| Crystal | Space group | Case | Theory | Remark | Result |
|---|---|---|---|---|---|
| aqueous cleavage of the Si-O bond of Si(OH)2-O in the ring Si(OH)2O(Si(OH)2O) (a cluster model of strained SiO2) by HF2⁻ | - | 3 additional explicit H₂O, etchant at 1 mol L⁻¹, associative reaction path | LC-ωPBE-D3(BJ)/SMD//B3LYP-D4 | this method missed its lab check | Gibbs free energy of the reactant complex relative to the separated reactants at 25 °C -3.6 kJ mol⁻¹; relative Gibbs energy of TS1 (Si-F formation, 25 °C, separated reactants taken as zero) 19.5 kJ mol⁻¹; ΔG of the adduct intermediate with respect to the separate reactants at 25 °C -36.1 kJ mol⁻¹; Gibbs free energy of TS2 (Si–O bond cleavage with H transfer) relative to the separated reactants at 25 °C -31.6 kJ mol⁻¹; product-complex free energy at 25 °C, referenced to the free reactants -92.1 kJ mol⁻¹ |
| quartz (silica) | P3_221, trigonal | (V_O–Ge_Si) defect complex, charge +1, spin 1/2, about C1 symmetry, nucleus: O with 1 Si at 1.61 Å and 1 Ge at 1.75 Å, 1.75 Å from the atom with the most spin, the highest in isotropic coupling's size of 3 such | PBEsol on HSE06 geometries | this charge is never the stable one | ¹⁷O Fermi contact term -92.8 MHz; ¹⁷O dipolar hyperfine coupling T (A∥ = a_iso + 2T) -14.5 MHz; ¹⁷O NQCC -6.26 MHz; site spin magnetisation (Voronoi-cell integration) 0.094 electrons |
| gaseous [In(NEt2)]2 | - | - | PBE0-D3(BJ) | - | dipole moment of the molecule, μ 0.07 D; highest occupied molecular orbital eigenvalue, ε_HOMO -4.82 eV; calculated E_LUMO − E_HOMO 3.45 eV; zero-point vibrational energy 723.5 kJ mol⁻¹; standard molar entropy S°_m(298 K) 579 J/(mol K); calculated harmonic wavenumber of the strongest IR absorption band 2940 1/cm |
| β-Si3N4(0001) covered with NH2 (6.0 nm⁻²) and NH (6.0 nm⁻²) | - | gain peak (mostly the twist of NH2 bonded to two Si; the higher in wavenumber of 2 such) in the infrared difference spectrum (after less before, reacting groups only, field normal to the surface, 20 cm-1 line width) of the step N-H* + MoF6 → N-MoF5* + HF, lateral cell size 1.5 nm² | r²SCAN+rVV10 | such values missed their lab check in r2SCAN+rVV10; the product may have lower forms | vibrational frequency in the harmonic approximation 1150 1/cm |
| CuInPt2 | P4/mmm, tetragonal | - | DFT-r2SCAN | not checked against measurements | percentage In s character of the projected density of states at the Fermi level 8 %; PDOS_In-p(EF)/ΣPDOS(EF) 19 % |
| freestanding (100)-oriented film of θ-phase Al2O3 (C2/m, 6 cation layers thick) | - | hkl relative to a 11.8 Å × 2.9 Å × 5.6 Å cell, unpassivated | r²SCAN on r²SCAN+rVV10 geometries | not checked against measurements | γ_surf (mean of both faces) 0.80 J m⁻²; energy relative to the bulk α (corundum, R-3c) phase 189.6 meV per cation; energy of the crystal that it was cut from relative to the bulk α (corundum, R-3c) phase 54.6 meV per cation; absolute value of the vacuum-level discontinuity across the film 0.00 eV |
| dangling bond on a Si atom with two Si-Ge bonds and one Si-O bond near the interface of a HfO2/SiO2 gate stack on Si0.75Ge0.25(001) pseudomorphically strained to Si | - | 0.4 Å into the Si0.75Ge0.25 from interface 4, the lower (001) face of Si0.75Ge0.25 against SiO2, total charge +1, reaction: Si-H + H on an anion → bare Si + H2 | DFT-HSE06 | one path at one site in one model; this method missed its lab check | activation energy for the reverse reaction, Ea,r 0.58 eV |
| PH3_ads on copper (111) | - | - | optB88-vdW//rev-vdW-DF2 | the same calculation in rev-vdW-DF2 missed its lab check on binding energies | ΔG_ads (harmonic approximation, 200 °C, 10 Pa) 0.31 eV; ΔG_ads (harmonic approximation, 300 °C, 10 Pa) 0.52 eV; ΔG_ads (harmonic approximation, 400 °C, 10 Pa) 0.73 eV |
| A15 IrMo3 | - | - | r²SCAN + SOC | not checked against measurements; the phonons aren't converged; the lattice has imaginary phonons at 295 K in one or more functionals | ρλ at constant λ 11.1 ×10⁻¹⁶ Ω m² |
| elementary reaction Rh(acac)3(ads) + O(ads) → Rh(CH3C(O)CHC(CH2)O)(acac)2(ads) + OH(ads) on the Rh(211) surface | - | acac: acetylacetonate | harmonic transition-state theory on RPBE//rev-vdW-DF2 | - | log10 of the forward rate constant in site⁻¹ s⁻¹ at 200 °C and unit coverages -11.2; log10 of the forward rate constant in site⁻¹ s⁻¹ at 300 °C and unit coverages -7.2; log10 of the forward rate constant in site⁻¹ s⁻¹ at 400 °C and unit coverages -4.4; log10 of the reverse rate coefficient in s⁻¹ per surface site at 300 °C, for unit coverages of the reacting species -9.2 |
| Cs (single atom) / free-standing pristine 1L 1H-TaS2 | - | at the top of the penetration barrier | rev-vdW-DF2 | - | deformation energy of the sheet 8.20 eV |
| originally adsorbate-free amorphous HfO2 following an uptake of 5.0 HF per nm² | - | lateral cell area of 1.20 nm² | r²SCAN+rVV10 | a rebuilt layer, which a real surface needn't reach; from a provisional projection; one patch of a glass that a learned potential made | average H–O ICOHP of added H bonded to 1 O -9.15 eV; average covalent bond order ICOBI between H and O for newly added H bonded to 1 O 0.76 |
| Gd,F-codoped polar orthorhombic ZrO2 (Pca2₁) with Gd on 6.25% of cation sites and F on 3.12% of anion sites | - | mechanically free, single SQS configuration Zr30Gd2O62F2, uniform polarization flip, spacer layers turn polar and polar layers turn into spacers | DFT-PBEsol | the same calculation in r2SCAN+rVV10 missed its lab check; real films switch at far lower fields | intrinsic Ec from the steepest slope of the path (forward) 8.9 MV/cm; intrinsic Ec from the steepest slope of the path (backward) 5.2 MV/cm |
| a-In-Ga-O (cation ratio In:Ga = 1:5) | - | Ga atom (neighbours O at 1.83, 1.85, 1.88 and 1.90 Å; nearest metal Ga at 3.05 Å; 4.72 Å from the defect) at an O vacancy (charge +1; the missing O was bonded to 3 Ga; nearest metals Ga at 1.7 Å, Ga at 1.9 Å, Ga at 2.3 Å, In at 3.5 Å and Ga at 3.7 Å) | HSE06 on r²SCAN geometries | a learned potential made the glass; this form is never the stable one in HSE06 | atomic s spin population ρs in the PAW sphere 0.002 electrons; atomic p spin population (PAW sphere) 0.003 electrons; spin-up minus spin-down d occupation in the atom's PAW sphere 0.001 electrons |
| MgO in the rock-salt structure with Be occupying 2 of the 16 Mg sites in the cell | - | one quasi-random cell, (001) film clamped to the lattice of TiN, space group P1, pseudocubic axes a ≤ b | r²SCAN+rVV10 | not checked against measurements | lattice constant a 4.219 Å; length of lattice vector b 4.235 Å; c lattice parameter 4.129 Å; formula-unit volume 18.44 Å³; maximum deviation of the cell angles from 90° 0.6 degrees |
| gaseous TaF5(NMe3) | - | name: pentafluoro(trimethylamine)tantalum | B2GP-PLYP-D3(BJ)//ωB97X-D3(BJ) | not checked against measurements | IE_v 11.40 eV; adiabatic ionization energy (AIE) with the cation as a loose complex of fragments 8.95 eV; adiabatic electron affinity 0.36 eV; E(neutral) − E(anion) at the anion's equilibrium geometry 1.07 eV |